| Crystal | Symmetry | Theory | Remark | Result |
|---|---|---|---|---|
| tetragonal PtV8 | I4/mmm, #139 | DFT-PBE | - | net magnetization 0.0 μB/atom |
| orthorhombic Co4W2K3As6 | Immm, #71 | DFT (r2SCAN) | the magnetic order is undecided | maximum on-site magnetic moment 1.38 μB; magnetization 0.19 T; magnitude of the spin polarization at the Fermi level 46 %; energy of the lowest non-ferromagnetic order relative to the ferromagnetic state 4 meV per magnetic atom |
| La5Si3N9 | Cmce | DFT (r2SCAN) | - | mass density 6.14 g/cm^3; energy relative to competing phases -61 meV atom⁻¹; cohesive energy E_c 6.10 eV/atom |
| monoclinic Be3BaSe4 | C2/m, #12 | r²SCAN+rVV10 | - | mass density 4.52 g/cm^3; cohesive energy E_c 4.31 eV/atom |